Calculated properties

Q: What does RPBE//rev-vdW-DF2 give for CH2C(CH)NCCHN* → CH2C(C)NCCHN* + H* on Co/Si-terminated CoSi2(110)?
A: The activation barrier from the adsorbed reactant is 1.72 eV.

Task: estimate the r2SCAN+rVV10//rev-vdW-DF2 result for RuF5* dissociation to RuF4* + F* on CO/Ru(0001) with 7.9 CO species/nm² (surface cell area 1.02 nm²) (remark: the same calculation in rev-vdW-DF2 missed its lab check on clean surfaces' barriers).
Answer: activation barrier from the adsorbed reactant 0.09 eV, energy of the transition state relative to the gas-phase reactant -3.87 eV and energy of the transition state less that on the clean surface, both relative to the gas 0.64 eV

Q: What does RPBE//rev-vdW-DF2 give for the reaction TaBr5* → TaBr4* + Br* on Si-terminated TaSi2(10-12) precovered with 3.9 N(CH3)2 per nm² (1.53 nm² cell) (remark: it may split as it lands; the surface itself rearranges; the reactant is unbound in this method, so this means little)?
A: The activation barrier from the adsorbed reactant is 1.57 eV.

Q: What does r2SCAN+rVV10//rev-vdW-DF2 give for Rh(CH2CHCH2)(CO)2* dissociation into Rh(CH2CHCH2)(CO)* and CO* on O-precovered Rh(111) (7.9 O/nm²) (surface cell area 1.01 nm²) (remark: the same calculation in rev-vdW-DF2 missed its lab check on clean surfaces' barriers; the layer rearranges into a higher form than its reference, and a lower one may exist; the saddle has no imaginary mode on a rigid slab; the search may have missed a lower arrangement of the layer; the slab's lower magnetic state isn't used)?
A: The activation barrier from the adsorbed reactant is 0.52 eV.

Task: estimate the r2SCAN+rVV10//rev-vdW-DF2 result for the reaction Ni(dmap)2* → Ni(CH3N(CH3)CH2C(CH3)O)(dmap)* + H* on Al/Ni-terminated NiAl(110) precovered with 1.8 dmap per nm² (1.64 nm² cell, dmap: 1-dimethylamino-2-propoxide) (remark: the same calculation in rev-vdW-DF2 missed its lab check on clean surfaces' barriers; the barrier may be too high, as the path starts above the reactants' lowest state; the layer rearranges into a higher form than its reference, and a lower one may exist; the search may have missed a lower arrangement of the layer).
Answer: activation barrier from the adsorbed reactant 1.63 eV and energy of the transition state relative to the gas-phase reactant 0.77 eV

Task: estimate the r2SCAN+rVV10//rev-vdW-DF2 result for the reaction Al(CH3CH(CH2)CH3)(CH3O)* → Al(CH3CH(CH2)CH3)* + CH3O* on Al-terminated D023-ZrAl3(110) (remark: the same calculation in rev-vdW-DF2 missed its lab check).
Answer: activation barrier from the adsorbed reactant 0.65 eV

Q: What does RPBE//rev-vdW-DF2 give for the reaction Al(acac)(CH3)2* → Al(acac)(CH3)* + CH3* on Al/Cu-terminated η2-CuAl(001) (axes b < c < a) (acac: acetylacetonate)?
A: The activation barrier from the adsorbed reactant is 0.38 eV and the energy of the transition state relative to the gas-phase reactant is 0.07 eV.

Task: estimate the rev-vdW-DF2 result for H elimination from adsorbed Ir(hfac)(CO)2, Ir(hfac)(CO)2* → Ir(CF3C(O)CC(CF3)O)(CO)2* + H*, on Ir(111) at an B precoverage of 23.0 nm⁻² (1.61 nm² cell, hfac: hexafluoroacetylacetonate) (remark: this method missed its lab check on clean surfaces' barriers; the surface itself rearranges; the layer rearranges into a higher form than its reference, and a lower one may exist; the layer has a lower arrangement that the search missed; the search may have missed a lower arrangement of the layer).
Answer: activation barrier from the adsorbed reactant 2.02 eV

Q: What does RPBE//rev-vdW-DF2 give for the reaction N2H4* → NH2NH* + H* on Mo(110) precovered with 2.3 (EtCp) per nm² (1.75 nm² cell)?
A: The activation barrier from the adsorbed reactant is 0.85 eV and the reverse activation barrier from the separately adsorbed products is 1.44 eV.

Task: estimate the optB88-vdW//rev-vdW-DF2 result for the conversion of the adsorbed copper complex Cu(dmap)2 into Cu(CH3N(CH3)CH2CH(CH2)O)(dmap)* + H* on Al-terminated θ-CuAl2(001) bearing 2.7 C2H5 per nm² (1.83 nm² cell, dmap: 1-dimethylamino-2-propoxide) (remark: the same calculation in rev-vdW-DF2 missed its lab check on clean surfaces' barriers; the surface itself rearranges; an adsorbed state may be short-lived).
Answer: activation barrier from the adsorbed reactant 1.59 eV

Q: What does optB88-vdW//rev-vdW-DF2 give for Si2H6* → SiH3SiH2* + H* over Si-terminated tetragonal MoSi2(112) in the presence of 1.8 C6H6 per nm² (surface cell area 1.65 nm²) (remark: the same calculation in rev-vdW-DF2 missed its lab check on clean surfaces' barriers; DFT didn't follow the whole path)?
A: The activation barrier from the adsorbed reactant is 0.45 eV and the energy of the transition state relative to the gas-phase reactant is -0.18 eV.

Q: What does rev-vdW-DF2 give for Co(CO)3(NO)* → Co(CO)3* + NO* on H-precovered (4.4 nm⁻²) Al/Co-terminated CoAl(110) (surface cell area 0.91 nm²) (remark: this method missed its lab check on clean surfaces' barriers; the program warned about an electronic state)?
A: The activation barrier from the adsorbed reactant is 0.72 eV and the energy of the transition state relative to the gas-phase reactant is -2.10 eV.

Q: What does optB88-vdW//rev-vdW-DF2 give for the reaction cyclo[C(CH3)CH2CH2CH2CH2]* → cyclo[C(CH3)CH2CH2CH2CH]* + H* on Hf/N-terminated HfN(100) (remark: the same calculation in rev-vdW-DF2 missed its lab check)?
A: The activation barrier from the adsorbed reactant is 1.15 eV.

Task: estimate the RPBE//rev-vdW-DF2 result for the reaction Ru(dmbd)(CO)* → Ru(dmbd)* + CO* on Al/Ru-terminated RuAl(110) (dmbd: 2,3-dimethylbutadiene).
Answer: activation barrier from the adsorbed reactant 0.19 eV

Task: estimate the r2SCAN+rVV10//rev-vdW-DF2 result for the reaction Ta(CH3)2(NH2)Cl2* → Ta(CH3)(NH2)Cl2* + CH3* on N-terminated ε-TaN(10-11) (remark: the same calculation in rev-vdW-DF2 missed its lab check; a bond is so stretched that an adsorbate may be little more than its pieces).
Answer: activation barrier from the adsorbed reactant 0.26 eV

Q: What does rev-vdW-DF2 give for the reaction Si2Cl6* → SiCl2SiCl3* + Cl* on Si-terminated PtSi(011) (axes b < a < c) precovered with 15.8 Si per nm² (surface cell area 1.58 nm²) (remark: this method missed its lab check on clean surfaces' barriers; the search may have missed a lower arrangement of the layer; DFT didn't follow the whole path)?
A: The activation barrier from the adsorbed reactant is 0.47 eV and the energy of the transition state relative to the gas-phase reactant is -0.12 eV.

Q: What does r2SCAN+rVV10//rev-vdW-DF2 give for the reaction Ni(Me-amd)* → Ni(CH3NC(CH3)NCH2)* + H* on Al-terminated Ni2Al3(10-11) (Me-amd: N,N'-dimethylacetamidinate) (remark: the same calculation in rev-vdW-DF2 missed its lab check; the barrier may be too low, as DFT didn't follow the whole path)?
A: The activation barrier from the adsorbed reactant is 0.59 eV.

Task: estimate the rev-vdW-DF2 result for the reaction SiH3Cl* → SiH3* + Cl* on Co/Si-terminated CoSi(100) precovered with 13.7 Si per nm² (1.17 nm² cell) (remark: this method missed its lab check on clean surfaces' barriers).
Answer: activation barrier from the adsorbed reactant 0.61 eV, reverse activation barrier from the separately adsorbed products 1.72 eV and energy of the transition state relative to the gas-phase reactant 0.25 eV